formula, space group, case, method, remark, result
Mo1 O6 Rh2, P4₂/mnm, "(001) surface, 13.5 Å slab", hybrid DFT (HSE06), doubtful: it includes the strain energy of another functional's geometry, γ_surf 1.5 J m⁻²
Mg3La4Co2, P2/m, -, DFT-PBEsol, -, DOS near EF (about ±0.4 eV) 0.960 states/eV per atom
O3 W1, P2₁2₁2₁, "Mo replacing W (Mo_{W}), substituted fraction x = 1/8", DFT (r2SCAN), -, ΔE_sub 1.1 eV
Ca2 Ga2 La1 Zn2, R3̄m, -, DFT-PBEsol, -, DOS near EF (about ±0.2 eV) 0.488 states/eV per atom; Hill-averaged shear modulus GH 26.94 GPa; isotropic Young's modulus in the Voigt–Reuss–Hill (VRH) scheme 62.65 GPa; elastic stiffness c11 108.8 GPa; elastic stiffness c12 17.53 GPa; elastic stiffness c13 20.29 GPa
Cr1 La1 S3, Pnma, "P replacing S (P_{S}) (next to 2 Cr), substituted fraction x = 1/24", r²SCAN+rVV10, -, total magnetization of the cell 23 μB; largest single-site spin moment (m_max) 2.881 μB
ScTaFe4, F-43m, "neutral Ta vacancy, 24-atom cell", DFT-PBEsol, -, DOS near EF (about ±0.4 eV) 1.011 states/eV per atom; degree of spin polarisation around EF -7.11 %; total magnetization of the cell 21.41 μB; largest single-site spin moment (m_max) 1.586 μB
K2 Se1 Sn1 Te1, P1̄, "As replacing Se (As_{Se}), substituted fraction x = 1/6", DFT (r2SCAN), -, lattice constant a 4.432 Å; b 9.229 Å; unit-cell edge length c 9.826 Å; average distance from the dopant site to its nearest neighbor 2.477 Å; change in average atomic volume -0.315 %
Si1 Zr2, I4/mcm, "Re replacing Si (Re_{Si}), 25% Re doping", DFT-PBEsol, -, DOS near EF (about ±0.4 eV) 0.869 states/eV per atom
Co1 Ge2 Ru1 Y1, I4̄m2, "(100) surface, 4.0 Å slab", rMGGAC, doubtful, net magnetic moment μ 0.3 μ_B/atom
Ag1 Fe1 Sc2, P4/mmm, "(110) surface, 6.6 Å slab", HISS+SOC, doubtful, DOS near EF (about ±0.2 eV) 0.562 states/eV per atom
Ag1 Cu1 O2, P2₁/c, "(001) surface, 7.2 Å slab", MACE-MPA-0 (machine-learned potential), -, γ_surf 0.7 J m⁻²
CdZn3S3Te, Cm, "neutral Cd interstitial, 32-atom cell, from the pure elements", DFT (LDA), doubtful: it includes the strain energy of another functional's geometry, E_form 2.2 eV
ordered In₀.₆₂₅Al₀.₃₇₅N, Pm, "neutral vacant In site (Va_{In}) (site 2 of 4), 32-atom supercell, elemental reference states", hybrid DFT (HSE06), -, E_form 6.3 eV
Al2 Ca2 Se5, P3̄m1, "Zn replacing Al (Zn_{Al}), substituted fraction x = 1/8", HSE06+D3(BJ), doubtful: it includes the strain energy of another functional's geometry, ΔE_sub 1.6 eV
Mn2 Ni4 Zn3, C2/m, -, DFT-PBEsol, -, volume 12 Å3/atom
C2 Ca1 Co1 O6, R3̄, "neutral antisite Ca on the Co sublattice (Ca_{Co}), cell size N_atoms = 40", HSEsol, -, theoretical widest gap in the density of states around EF 4.383 eV; theoretical ε(lowest unoccupied) − ε(highest occupied) 4.383 eV; total magnetization of the cell 9 μB; largest single-site spin moment (m_max) 2.710 μB
Bi2 Cs2 Mg1 Sr1, P4̄m2, "neutral Cu interstitial (Cuᵢ), cell size N_atoms = 24", hybrid DFT (HSE06), -, theoretical widest gap in the density of states around EF 0.943 eV; theoretical ε(lowest unoccupied) − ε(highest occupied) 0.000 eV
La2 Lu1 O6 Sc1, P6̄m2, "Y replacing Lu (Y_{Lu}), substituted fraction x = 1/4", DFT (r2SCAN), -, "lattice constant a 3.793 Å; unit-cell edge length c 12.59 Å; doped-site bond distance d_avg, averaged over the 5 nearest neighbours 2.215 Å; change in average atomic volume 0.473 %"
Al1 Cu6 Zn5, Cmmm, "(010) surface, 6.3 Å slab", SOGGA, -, work function 4.7 eV
Ir1 Mg1 O4, P2₁/c, "neutral interstitial O (Oᵢ), 24-atom supercell, elemental reference states", DFT (r2SCAN), -, E_form 1.8 eV
Cr1 Si1, P4/nmm, "(100) surface, 10.5 Å slab", DFT-PBEsol, -, net magnetic moment μ 0.2 μ_B/atom
Ag7 Au2 Pd1 Sn2, Cm, -, MACE-MPA-0 (machine-learned potential), -, volume 19 Å3/atom
Cd1 Pb2 Sn1 Te4, R3m, "(112̄0) surface, 8.9 Å slab", HISS, -, EA 3.9 eV
Cl2 Mn1 O2 Sn2, -, 2D sheet, HSE12, -, EA 3.0 eV